| Formula | Case | Theory | Remark | Result |
|---|---|---|---|---|
| A-La₂O₃ | Hᵢ-Hf(La), charge +2, C1 symmetry, local vibrational mode: the 2nd highest of 3 found about its light atoms, a bend or wag of H across its bond to O | DFT-r2SCAN | - | ν_harm 1085 cm-1; harmonic wavenumber with deuterium substituted for the hydrogen atom of the defect 779 cm-1 |
| bare amorphous Al2O3 | surface O atom (bonded to 2 Al, and to Al of the adsorbate; level with the adsorbate-free surface's top heavy atom) beside intact adsorbed AlMe3, coverage 0.90 per nm² | r2SCAN+rVV10 | one small patch, and a learned potential made the glass; at best metastable, as a reacted form is lower | shortest O–Al bond length 1.78 angstrom; longest O–Al bond length 1.83 angstrom; bond length between surface O and adsorbate Al 1.80 angstrom |